Within r2SCAN-D4/SMD//B3LYP-D4 with no outer waters, the aqueous conversion of [Cu(C2H3N)(H2O)3]⁺ (distorted tetrahedral, singlet, ligand bound by 1 N) to [Cu(C2H3N)(H2O)]⁺ (linear, singlet, ligand bound by 1 N) (balanced by liquid water; ligand, in any protonation state: acetonitrile) (remark: not checked against measurements) is found to have a standard-state Gibbs free energy change (25 °C) of 11.5 kJ mol⁻¹.
the aqueous conversion of [CeF(OH)(H2O)6]²⁺ (square antiprismatic, singlet) to [CeF(OH)(H2O)5]²⁺ (capped trigonal prismatic, singlet) (liquid water as the balancing species) was studied in LC-ωPBE-D3(BJ)/SMD//B3LYP-D4 with no outer waters (remark: not checked against measurements), where its standard-state Gibbs free energy change (25 °C) equals -6.0 kJ mol⁻¹.
Within ωB97M-V/SMD//B3LYP-D4 with no outer waters, the aqueous conversion of [Ti(C4H4O6)(OH)2(H2O)2] (distorted octahedral, singlet, ligand bound by 1 alcohol O and 1 carboxyl O, protonated at alcohol O and carboxyl O) to [Ti(C4H4O6)(OH)2(H2O)] (octahedral, singlet, ligand bound by 1 alcohol OH and 2 carboxyl O, protonated at alcohol O and coordinated alcohol O) (balanced by liquid water; ligand, in any protonation state: L-tartrate) (remark: not checked against measurements) is found to have a standard-state Gibbs free energy change (25 °C) of 7.8 kJ mol⁻¹.
Within LC-ωPBE-D3(BJ)/SMD//B3LYP-D4 with no outer waters, the aqueous conversion of [Cu(NCS)(H2O)3] (distorted tetrahedral, singlet, ligand bound by 1 N) to [Cu(NCS)(H2O)2] (T-shaped, singlet, ligand bound by 1 N) (balanced by liquid water; ligand, in any protonation state: thiocyanate) (remark: not checked against measurements) is found to have a standard-state Gibbs free energy change (25 °C) of -13.2 kJ mol⁻¹.
Within ωB97M-V/SMD//B3LYP-D4 with no outer waters, the aqueous conversion of [Ni(C2H3O3)(H2O)4]⁺ (octahedral, triplet, ligand bound by 1 alcohol OH and 1 carboxyl O, protonated at coordinated alcohol O) to [Ni(C2H3O3)(H2O)5]⁺ (octahedral, triplet, ligand bound by 1 carboxyl O, protonated at alcohol O) (balanced by liquid water; ligand, in any protonation state: glycolate) (remark: not checked against measurements) is found to have a standard-state Gibbs free energy change (25 °C) of 2.5 kJ mol⁻¹.
the aqueous conversion of [WO(C4H4O5)(OH)2] (distorted octahedral, singlet, ligand bound by 1 alcohol O and 2 carboxyl O, protonated at carboxyl O) to [WO2(C4H5O5)(OH)(H2O)] (octahedral, singlet, ligand bound by 1 alcohol O and 1 carboxyl O, protonated at carboxyl O ×2) (balanced by liquid water; ligand, in any protonation state: L-malate) was studied in LC-ωPBE-D3(BJ)/SMD//B3LYP-D4 with no outer waters (remark: not checked against measurements), where its standard-state Gibbs free energy change (25 °C) equals 17.4 kJ mol⁻¹.
the aqueous conversion of [GeF3(OH)2]⁻ (trigonal bipyramidal, singlet) to [GeF3(OH)2(H2O)]⁻ (octahedral, singlet) (liquid water as the balancing species) was studied in ωB97M-V/SMD//B3LYP-D4 with 12 explicit outer waters and a learned potential's vibrations (remark: not checked against measurements; unsure by about 10 kJ/mol), where its standard-state Gibbs free energy change (25 °C) equals 3.0 kJ mol⁻¹.
the aqueous conversion of [Zn(C3H6NO2)(H2O)4]⁺ (octahedral, singlet, ligand bound by 1 amine N and 1 carboxyl O) to [Zn(C3H6NO2)(H2O)3]⁺ (trigonal bipyramidal, singlet, ligand bound by 1 amine N and 1 carboxyl O) (balanced by liquid water; ligand, in any protonation state: L-alaninate) was studied in r2SCAN-D4/SMD//B3LYP-D4 with no outer waters (remark: not checked against measurements), where its standard-state Gibbs free energy change (25 °C) equals 7.5 kJ mol⁻¹.
Within r2SCAN-D4/SMD//B3LYP-D4 with no outer waters, the aqueous conversion of [ReO2(O2)(OH)(H2O)] (roughly octahedral, singlet, ligand bound by 2 O) to [ReO3(HO2)] (tetrahedral, singlet, ligand bound by 1 O, protonated at O) (balanced by liquid water; ligand, in any protonation state: peroxide) (remark: not checked against measurements) is found to have a standard-state Gibbs free energy change (25 °C) of 0.5 kJ mol⁻¹.
Within r2SCAN-D4/SMD//B3LYP-D4 with no outer waters, the aqueous conversion of [Sc(H2PO4)(H2O)5]²⁺ (octahedral, singlet, ligand bound by 1 phosphoryl O, protonated at phosphoryl O ×2) to [Sc(H2PO4)(H2O)7]²⁺ (dodecahedral, singlet, ligand bound by 1 phosphoryl O, protonated at phosphoryl O ×2) (balanced by liquid water; ligand, in any protonation state: phosphate) (remark: not checked against measurements) is found to have a standard-state Gibbs free energy change (25 °C) of 15.4 kJ mol⁻¹.
Within r2SCAN-D4/SMD//B3LYP-D4 with no outer waters, the aqueous conversion of [Cu(C2H4NO2)(H2O)4]⁺ (octahedral, doublet, ligand bound by 1 amine N and 1 carboxyl O) to [Cu(C2H4NO2)(H2O)2]⁺ (square planar, doublet, ligand bound by 1 amine N and 1 carboxyl O) (balanced by liquid water; ligand, in any protonation state: glycinate) (remark: not checked against measurements) is found to have a standard-state Gibbs free energy change (25 °C) of 4.9 kJ mol⁻¹.
the aqueous conversion of [Sc(NO3)(H2O)5]²⁺ (pentagonal bipyramidal, singlet, ligand bound by 2 O) to [Sc(NO3)(H2O)6]²⁺ (dodecahedral, singlet, ligand bound by 2 O) (balanced by liquid water; ligand, in any protonation state: nitrate) was studied in ωB97M-V/SMD//B3LYP-D4 with 12 explicit outer waters and a learned potential's vibrations (remark: not checked against measurements; unsure by about 10 kJ/mol; a species may have a lower form), where its standard-state Gibbs free energy change (25 °C) equals 7.0 kJ mol⁻¹.
Within r2SCAN-D4/SMD//B3LYP-D4 with no outer waters, the aqueous conversion of [CoF3(H2O)2]⁻ (trigonal bipyramidal, quartet) to [CoF3(H2O)3]⁻ (octahedral, quartet) (liquid water as the balancing species) (remark: not checked against measurements) is found to have a standard-state Gibbs free energy change (25 °C) of 15.6 kJ mol⁻¹.
Within LC-ωPBE-D3(BJ)/SMD//B3LYP-D4 with no outer waters, the aqueous conversion of [FeF3(H2O)2]⁻ (trigonal bipyramidal, quintet) to [FeF3(H2O)3]⁻ (octahedral, quintet) (liquid water as the balancing species) (remark: not checked against measurements) is found to have a standard-state Gibbs free energy change (25 °C) of 25.8 kJ mol⁻¹.
Within ωB97M-V/SMD//B3LYP-D4 with no outer waters, the aqueous conversion of [Ce(NO3)(H2O)8]²⁺ (capped square antiprismatic, doublet, ligand bound by 1 O) to [Ce(NO3)(H2O)6]²⁺ (dodecahedral, doublet, ligand bound by 2 O) (balanced by liquid water; ligand, in any protonation state: nitrate) (remark: not checked against measurements) is found to have a standard-state Gibbs free energy change (25 °C) of -9.9 kJ mol⁻¹.
Within r2SCAN-D4/SMD//B3LYP-D4 with no outer waters, the aqueous conversion of [In(C3H3O4)(H2O)5]²⁺ (octahedral, singlet, ligand bound by 1 carboxyl O, protonated at carboxyl O) to [In(C3H3O4)(H2O)5]²⁺ (pentagonal bipyramidal, singlet, ligand bound by 2 carboxyl O, protonated at carboxyl O) (ligand, in any protonation state: malonate) (remark: not checked against measurements) is found to have a standard-state Gibbs free energy change (25 °C) of 7.2 kJ mol⁻¹.
the aqueous conversion of [Ni(C3H2O4)(OH)(H2O)3]⁻ (octahedral, triplet, ligand bound by 2 carboxyl O) to [Ni(C3H2O4)(OH)(H2O)4]⁻ (octahedral, triplet, ligand bound by 1 carboxyl O) (balanced by liquid water; ligand, in any protonation state: malonate) was studied in r2SCAN-D4/SMD//B3LYP-D4 with no outer waters (remark: not checked against measurements), where its standard-state Gibbs free energy change (25 °C) equals 6.9 kJ mol⁻¹.
Within LC-ωPBE-D3(BJ)/SMD//B3LYP-D4 with no outer waters, the aqueous conversion of [Ta(SO4)2(OH)(H2O)3] (dodecahedral, singlet, ligand bound by 4 sulfuryl O) to [Ta(SO4)2(OH)(H2O)4] (pentagonal bipyramidal, singlet, ligand bound by 2 sulfuryl O) (balanced by liquid water; ligand, in any protonation state: sulfate) (remark: not checked against measurements) is found to have a standard-state Gibbs free energy change (25 °C) of 8.8 kJ mol⁻¹.
Within ωB97M-V/SMD//B3LYP-D4 with no outer waters, the aqueous conversion of [CoF4(OH)(H2O)]²⁻ (octahedral, singlet) to [CoF4(OH)]²⁻ (trigonal bipyramidal, quintet) (liquid water as the balancing species) (remark: not checked against measurements) is found to have a standard-state Gibbs free energy change (25 °C) of -21.9 kJ mol⁻¹.
Within PBE0-D3(BJ)/SMD//B3LYP-D4 with no outer waters, the aqueous conversion of [HfF3(OH)2(H2O)]⁻ (octahedral, singlet) to [HfF3(OH)2(H2O)2]⁻ (pentagonal bipyramidal, singlet) (liquid water as the balancing species) (remark: not checked against measurements) is found to have a standard-state Gibbs free energy change (25 °C) of 36.1 kJ mol⁻¹.
Within ωB97M-V/SMD//B3LYP-D4 with no outer waters, the aqueous conversion of [Ti(C3H3O4)2(OH)2(H2O)] (distorted octahedral, singlet, ligand bound by 3 carboxyl O, protonated at carboxyl O ×2) to [Ti(C3H2O4)(C3H3O4)(OH)(H2O)2] (octahedral, singlet, ligand bound by 3 carboxyl O, protonated at carboxyl O) (balanced by liquid water; ligand, in any protonation state: malonate) (remark: not checked against measurements) is found to have a standard-state Gibbs free energy change (25 °C) of 1.2 kJ mol⁻¹.
Within PBE0-D3(BJ)/SMD//B3LYP-D4 with no outer waters, the aqueous conversion of [SnF(OH)(H2O)2] (seesaw, singlet) to [SnF(OH)(H2O)] (trigonal pyramidal, singlet) (balanced by liquid water) (remark: not checked against measurements) is found to have a standard-state Gibbs free energy change (25 °C) of -8.3 kJ mol⁻¹.
the aqueous conversion of [Sb(NO3)(OH)2(H2O)2] (distorted square pyramidal, singlet, ligand bound by 1 O) to [Sb(NO3)(OH)2] (trigonal pyramidal, singlet, ligand bound by 1 O) (balanced by liquid water; ligand, in any protonation state: nitrate) was studied in PBE0-D3(BJ)/SMD//B3LYP-D4 with no outer waters (remark: not checked against measurements), where its standard-state Gibbs free energy change (25 °C) equals -16.7 kJ mol⁻¹.
the aqueous conversion of [In(C2H3N3)(OH)(H2O)4]²⁺ (octahedral, singlet, ligand bound by 1 ring N, protonated at ring N) to [In(C2H2N3)(H2O)6]²⁺ (pentagonal bipyramidal, singlet, ligand bound by 1 ring N) (balanced by liquid water; ligand, in any protonation state: 1,2,3-triazole) was studied in PBE0-D3(BJ)/SMD//B3LYP-D4 with no outer waters (remark: not checked against measurements), where its standard-state Gibbs free energy change (25 °C) equals 29.0 kJ mol⁻¹.